formula & symmetry & system & theory & remark & surface energy [J m⁻²] \\
\hline
V4Rh4Co & I4/mmm & (001) surface, 7.3 Å film & HISS & doubtful: it includes the strain energy of another functional's geometry & 2.96 \\
Nb5V & C2/m & (010) surface, 13.6 Å film & optB88-vdW & doubtful: it includes the strain energy of another functional's geometry & 2.11 \\
hexagonal Sr$_{2}$Au$_{3}$Ga$_{6}$(10$\bar{1}$0) slab & P$\bar{6}$2m, #189 & film thickness 20.3 Å & HSE06 & doubtful: it includes the strain energy of another functional's geometry & 0.84 \\
Ti3Se4 & C2/m & (110) surface, 13.3 Å film & HISS & doubtful: it includes the strain energy of another functional's geometry & 0.64 \\